Calculated properties

AlGaInO6Sc (R3) was studied in HSE03, where its computed largest eigenvalue gap in the neighborhood of the Fermi level equals 4.679 eV and its computed energy gap between occupied and unoccupied states equals 4.679 eV.
Within LAK, GeSi (P1) is found to have a computed largest eigenvalue gap in the neighborhood of the Fermi level of 1.070 eV and a computed energy gap between occupied and unoccupied states of 1.070 eV. In the lab, Si0.5Ge0.5 (alloy, amorphous) shows an optical gap of 1.43 eV (film, hydrogenated a-Si,Ge:H, about 50 at.% Ge, magnetron sputtered, Tauc plot).